Simulation summary

Calculations on a Zn atom (bonded to 4 O; 3.99 Å from the defect) at interstitial H (charge -1; as a hydroxyl; nearest metals Zn at 2.4 Å, Zn at 2.5 Å, In at 2.7 Å, Zn at 2.8 Å and Zn at 3.3 Å) in non-crystalline In–Ga–Zn oxide with [In]:[Ga]:[Zn] = 1:1:2 with LAK on r2SCAN geometries (remark: such values missed their lab check; a learned potential made the glass; metals trap two of the electrons, and in HSE06 such forms are almost never as stable as charge +1; includes a lasting rearrangement of the glass) yield a quadrupole coupling C_Q of ⁶⁷Zn of 18.6 MHz. Calculations on a Zn atom (bonded to 4 O; to 5 O without the defect; 2.55 Å from the defect) at an O vacancy (charge +2; the missing O was bonded to 3 In and 2 Zn; nearest metals In at 2.5 Å, In at 2.5 Å, Zn at 2.5 Å, In at 2.6 Å and Zn at 2.7 Å) in amorphous oxide of In and Zn in the atomic ratio 1:5 with r²SCAN (remark: such values missed their lab check; a learned potential made the glass) yield a quadrupole coupling C_Q of ⁶⁷Zn of 15.4 MHz and a field-gradient asymmetry η of 0.25. With HSE06 on r2SCAN geometries, we obtain for a Zn atom (neighbours O at 1.96, 2.02 and 2.03 Å; H at 1.61 Å; nearest metal Zn at 2.65 Å; 1.61 Å from the defect) at an O vacancy holding one H (charge -1; as H on metal; the missing O was bonded to 2 In, 1 Ga and 1 Zn; nearest metals In at 1.3 Å, In at 2.1 Å, Ga at 2.3 Å, Zn at 2.7 Å and Ga at 3.4 Å) in amorphous InGaZnO4 cooled from the melt at 3 K/ps (remark: such values missed their lab check; a learned potential made the glass; metals trap two of the electrons, and in HSE06 such forms are almost never as stable as charge +1) a quadrupole coupling C_Q of ⁶⁷Zn of -14.9 MHz and a field-gradient asymmetry η of 0.22. Calculations on a Zn atom (bonded to 4 O; to 5 O without the defect; 2.48 Å from the defect) at interstitial H (charge -1; as H on metal; nearest metals Ga at 1.6 Å, Ga at 2.4 Å, Zn at 2.5 Å, Zn at 3.0 Å and In at 3.5 Å) in non-crystalline In–Ga–Zn oxide with [In]:[Ga]:[Zn] = 2:2:1 with r²SCAN (remark: such values missed their lab check; a learned potential made the glass; usually not the lowest form at this charge; includes a lasting rearrangement of the glass) yield a quadrupole coupling C_Q of ⁶⁷Zn of -29.9 MHz and a field-gradient asymmetry η of 0.88.